formula & space group & system & method & remark & result \\
\hline
H3PO4-induced splitting of the Si–N bond in a water-solvated silicon nitride cluster (SiF3-NHSi(OH)3) & - & 3 additional explicit H₂O, etchant at 1 mol L⁻¹, associative reaction path & ωB97M-V/SMD//B3LYP-D4 & this method missed its lab check; the vibrations don't confirm a saddle & free energy of the Si–O bond-forming transition state TS1 relative to the isolated reactants at 25 °C 23.0 kJ/mol \\
initially bare NiSi(010), in the setting Pnma, whose b is the shortest axis, after adsorbing 10.6 O per nm² & - & 1.13 nm² cell & r2SCAN+rVV10 & a rebuilt layer, which a real surface needn't reach; the starting surface has a lower form & mean net atomic charge (Bader) of added O with 2 Si neighbours -1.66 e; mean O-Si bond distance for added O coordinated to 2 Si 1.636 angstrom \\
an adlayer of CuCp on Al/Cu-terminated θ-CuAl2(101) & - & 1.88 nm² cell & rev-vdW-DF2 & not checked against measurements & average formation energy per adsorbed species at 0.5 per square nanometre, referred to solid copper and the gases CH4 and H2 5.08 eV; average formation energy per adsorbed species at 1.1 per square nanometre, referred to solid copper and the gases CH4 and H2 5.08 eV; average formation energy per adsorbed species at 2.7 per square nanometre, referred to solid copper and the gases CH4 and H2 5.30 eV; average formation energy per adsorbed species at 3.2 per square nanometre, referred to solid copper and the gases CH4 and H2 5.42 eV; average formation energy per adsorbed species at 4.3 per square nanometre, referred to solid copper and the gases CH4 and H2 5.55 eV; average formation energy per adsorbed species at 5.3 per square nanometre, referred to solid copper and the gases CH4 and H2 6.14 eV \\
C_O defect near the interface between amorphous HfO2 and the amorphous InGaZn4O7 beneath it & - & 6.2 Å into the a-InGaZn4O7 from interface 1 & HISS & one site in one model; one charge is only metastable; the glass itself may hold the carrier; includes a wider rearrangement of the stack; an unsure charge correction; the same calculation in HSE06 missed its lab check & thermodynamic transition level ε(+6/+4) relative to the valence band maximum of amorphous InGaZn4O7 3.47 eV \\
sinoite (Si2N2O) & - & fluorine–fluorine complex (F_O–F_O), charge -1, spin 1/2, about Cs symmetry, nucleus: F with 2 Si at 1.91 to 1.92 Å, part of the defect, 1.91 Å from the atom with the most spin & PBEsol on HSE06 geometries & this charge is never the stable one; in a test radical the isotropic part was over 25% off the all-electron value & a_iso(¹⁹F) 394 MHz; ¹⁹F axial hyperfine parameter (A∥ − a_iso)/2 136 MHz \\
amorphous Ga-Zn oxide (Ga:Zn = 1:2) & - & Zn atom (bonded to 4 O; 2.96 Å from the defect) at interstitial H (charge -1; as H on metal; nearest metals Zn at 1.7 Å, Zn at 1.8 Å, Zn at 2.7 Å, Zn at 3.0 Å and Zn at 3.3 Å) & LAK on r2SCAN geometries & such values missed their lab check; a learned potential made the glass; usually not the lowest form at this charge; includes a lasting rearrangement of the glass & nuclear quadrupole coupling constant C_Q of ⁶⁷Zn 34.7 MHz \\
indium gallium oxide (amorphous, 2 In per 1 Ga) & - & In atom (bonded to 6 O; 3.78 Å from the defect) at an O vacancy (charge 0; the missing O was bonded to 1 In and 2 Ga; nearest metals Ga at 1.7 Å, Ga at 2.0 Å, In at 2.4 Å, In at 2.9 Å and Ga at 3.7 Å) & HSE06 on r2SCAN geometries & such values missed their lab check, which had only other elements; a learned potential made the glass; it may ionize in a larger cell & quadrupole coupling constant C_Q of ¹¹⁵In 232 MHz \\
monoclinic ZrO2 & P21/c & Mn on Zr's site, charge 0, spin 3/2, about C1 symmetry, nucleus: Zr with 7 O at 2.06 to 2.28 Å, 3.3 Å from the atom with the most spin & hybrid DFT (HSE06) & not checked against measurements & ⁹¹Zr nuclear quadrupole coupling constant (NQCC) -30.5 MHz; η 0.11 \\
In-Ga-Zn oxide (amorphous, 2:1:3 metal atomic ratio) & - & Zn atom (with a share of the trapped electrons; neighbours O at 1.97, 2.00 and 2.01 Å; nearest metal In at 2.65 Å; 2.88 Å from the defect) at an O vacancy holding one H (charge -1; as H on metal; the missing O was bonded to 1 Ga and 3 Zn; nearest metals Ga at 1.8 Å, Zn at 1.9 Å, Zn at 2.5 Å, Zn at 2.9 Å and Zn at 3.3 Å) & DFT (r2SCAN) & such values missed their lab check; a learned potential made the glass; it may ionize in a larger cell; metals trap two of the electrons, and in HSE06 such forms are almost never as stable as charge +1 & nuclear quadrupole coupling constant C_Q of ⁶⁷Zn 31.2 MHz; quadrupole asymmetry parameter η 0.18 \\
amorphous SiO2 with 4.1 OH per nm² & - & C atom (in a molecule with no bond to the surface; bonded to O and 2 C; one of 2 alike) of intact adsorbed acetylacetone (enol), coverage 0.69 per nm² & HSE06 ΔSCF on r2SCAN+rVV10 geometries & not checked against measurements; one small patch, and a learned potential made the glass; the surface is metastable, as it has a lower form & core-level C 1s binding-energy shift relative to C bonded to O and 2 C in gaseous Hacac, C-O 1.25 Å, C-C 1.43 to 1.50 Å 0.11 eV \\
Ru/o-Hf0.5Zr0.5O2/Ru stack in short circuit ((111)-oriented Pca2_1 film, (0001)-oriented metal) & - & 6 cation planes thick, ordered alloy, hcp Ru strained to fit the film, abrupt single-domain model, polarization counted from cubic fluorite, with Nb in place of the metal of the electrode's first plane at its top interface, polarized toward the top interface, planes counted from the interface that the polarization points away from & r2SCAN+rVV10 & not checked against measurements; the film became distorted at an interface & local cation–anion polar displacement normal to the interface at cation plane 1 0.12 angstrom; local cation–anion polar displacement normal to the interface at cation plane 2 0.15 angstrom; local cation–anion polar displacement normal to the interface at cation plane 3 0.14 angstrom; local cation–anion polar displacement normal to the interface at cation plane 4 0.14 angstrom; local cation–anion polar displacement normal to the interface at cation plane 5 0.14 angstrom; local cation–anion polar displacement normal to the interface at cation plane 6 0.09 angstrom \\
SiO2/Si0.5Ge0.5(001) system with the in-plane lattice parameter fixed to that of Si & - & Si atom (bonded to 1 O at 1.68 Å, 1 Ge at 2.40 Å and 1 Si at 2.41 Å; 1.4 Å from the defect's centre; 0.6 Å into the Si0.5Ge0.5 from the interface) at an O vacancy (charge 0; 0.2 Å into the Si0.5Ge0.5 from the interface) in a stack & PBEsol ΔSCF on HSE06 geometries & atoms' shifts narrowly missed their lab check; one small model of the interface; the alloy is an ordered stand-in; the frozen core made Si's shifts 12% too large in test molecules & defect-induced shift in the Si 2p binding energy of the same atom -0.65 eV; initial-state contribution to the Si 2p core-level shift relative to the same atom without the defect -0.10 eV; screening part of the defect-induced Si 2p core-level shift (same atom, with vs. without the defect) -0.55 eV \\
clean Ir(111) surface & - & C atom (bonded to 3 H and N; C-N 1.47 Å; one of 5 alike) of intact adsorbed Al(NMe2)3, coverage 0.98 × 10¹⁴ cm⁻² & RPBE ΔSCF on r2SCAN+rVV10 geometries & its lab check passed, but had no case like this & C 1s binding energy (referenced to the Fermi level, calibrated to one measured line) 284.96 eV \\
La-doped polar orthorhombic ZrO2 (Pca2₁) with La on 6.25% of cation sites and charge-compensating vacancies on 1.56% of O sites & - & (111)-oriented film at -1% epitaxial strain, biaxial, one Zr30La2O63 special quasirandom structure, uniform switching through the Pbcm phase, oxygen ions passing through the cation planes & r2SCAN+rVV10 & - & mean anion–cation relative displacement 0.688 angstrom; effective charge per anion over the polarization reversal path -2.02 e \\
4H-SiC & P63mc & Mg on Si's site next to interstitial C, on the quasi-cubic site of Si, net spin 0 μB at charge 0 and 1 μB at charge -1 & hybrid DFT (HSE06) & such barriers missed their lab check, and real ones can be far lower & classical h⁺ capture barrier (CCD curve crossing, q_initial = -1) 1.68 eV; ΔEb for h⁺ capture (Marcus), initial charge state -1 0.45 eV \\
H_i near the SiO2/Si0.75Ge0.25(001) interface, Si0.75Ge0.25 coherently strained to Si & - & 5.4 Å into the amorphous SiO2 from interface 1, bonded to 1 O at charge +1, bonded to 1 Si at charge -1, Fermi level at the VBM of Si0.75Ge0.25, against H2 molecules & hybrid DFT (HSE06) & one site in one model; its depth differs with its charge; not checked against measurements & E_form(q = +1) 1.46 eV \\
Pt adatom on free-standing 1H-TaS2 monolayer with a Ta monovacancy & - & - & rev-vdW-DF2 & not checked against measurements; leaving the opening costs more & out-of-plane migration barrier through the layer, starting at the deepest site 0.32 eV \\
uncovered GaN(10-10) & - & band of the rock of CH3 bonded to N (mixed with the antisymmetric N-C stretch of CH3 bonded to N; the 2nd highest in wavenumber of 3 such; 10 modes per cell) at the reacting site after the step Hf(NMe2)4 → Hf(NMe2)3* + NMe2*, slab model with a cell area of 1.0 nm² & r2SCAN+rVV10 & the product may have lower forms & minimum harmonic wavenumber among the band's modes 1093 cm^-1; maximum harmonic wavenumber among the band's modes 1176 cm^-1; vibrational wavenumber (harmonic, probing field normal to the surface) 1171 cm^-1; harmonic wavenumber ν̃ probed by an in-plane electric field 1137 cm^-1 \\
thermal ALD of Co on Co(0001) from Co(Me-amd)2, then B2H6 & - & doses: 10 Pa for 2 s then 100 Pa for 10 s, with 5 s purges, Me-amd: N,N'-dimethylacetamidinate & a mean-field microkinetic model on rev-vdW-DF2 (worse than guessing on published processes) & this model missed its lab check; the model has no sink for the precursor's carbon, so any that stays limits growth; saturation is unsure, as dense layers rebuild the surface; no growth of Co, with solid B favoured; that may be false, as this functional puts deposition too far uphill & net growth per cycle (GPC) of Co at 200 °C 0.0077 atoms/nm²; net growth per cycle (GPC) of Co at 300 °C 0.00 atoms/nm²; net growth per cycle (GPC) of Co at 400 °C 0.00 atoms/nm² \\
c-BN & - & boron-vacancy-assisted migration of boron-site iron, path: the lowest for long-range travel, charge -3 & DFT (PBEsol) & not checked against measurements & lowest eigenvalue of the saddle-point elastic dipole tensor relative to the orientation-averaged ground state (positive for lattice expansion) -6.8 eV; intermediate principal value of the saddle-point elastic dipole tensor relative to the orientation-averaged ground state (positive = expansive) -3.2 eV; ΔP_max, largest principal elastic dipole of the transition state after subtracting the orientation-averaged ground-state dipole (positive for dilatation of the crystal) 21.9 eV \\
CoSi2 & Fm-3m & cleavage on the (210) plane, fluorite-type structure, cut between atomic planes 0.59 Å apart, with Co outermost on one side and Si on the other & DFT (r2SCAN) & - & number of broken bonds per unit area 44.4 per nm²; P-wave modulus perpendicular to the plane 301 GPa \\
amorphous In-Ga-Zn oxide (In:Ga:Zn = 3:2:1) & - & Zn atom (bonded to 5 O; 3.68 Å from the defect) at interstitial H (charge -1; as a hydroxyl; nearest metals Ga at 2.5 Å, In at 2.7 Å, In at 2.9 Å, In at 2.9 Å and In at 3.0 Å) & LAK on r2SCAN geometries & such values missed their lab check; a learned potential made the glass; it may ionize in a larger cell; metals trap two of the electrons, and in HSE06 such forms are almost never as stable as charge +1; includes a lasting rearrangement of the glass; the sign means little, as η is near 1 & nuclear quadrupole coupling constant C_Q of ⁶⁷Zn 10.5 MHz \\
Al(iPr-amd)(CH3)2 adsorbed on Cu(111) & - & iPr-amd: N,N'-diisopropylacetamidinate & r2SCAN+rVV10//rev-vdW-DF2 & the same calculation in rev-vdW-DF2 missed its lab check on binding energies & harmonic-oscillator adsorption free energy at 10 Pa, 200 °C 0.17 eV \\
reaction MoCl4* + H* → MoCl3* + HCl* on Si-terminated Mo5Si3(110) & - & - & harmonic transition-state theory on optB88-vdW//rev-vdW-DF2 & the same calculation in rev-vdW-DF2 missed its lab check on barriers; the barrier may be far too high, as the path may not begin at the reactant's lowest pose; the path may not begin at the reactant's pose; only an estimate, as no saddle converged; further bonds break past the saddle & log10 of the backward rate constant in site⁻¹ s⁻¹ at 300 °C and unit coverages -1.2 \\